{"compound": "Ag8Cd", "space_group": "I4/mmm", "method": "MACE-MPA-0 (machine-learned potential)", "lowest optical phonon at the zone centre (negative if imaginary) [cm⁻¹]": 79.47}
{"compound": "hexagonal CsPbCO3H", "space_group": "P-6m2, No. 187", "system": "at a pressure of 1.5 GPa", "method": "DFT (PBEsol)", "electron effective mass [electron masses]": 0.16}
{"compound": "monoclinic SnPb5S6", "space_group": "P2/m, No. 10", "system": "at a pressure of 4.5 GPa", "method": "HSE06 hybrid DFT", "theoretical band gap [eV]": 0.16}
{"compound": "orthorhombic Ag2SiO3", "space_group": "P212121, No. 19", "method": "DFT (PBEsol)", "hole mass (harmonic mean over directions) [m_e]": 1.650}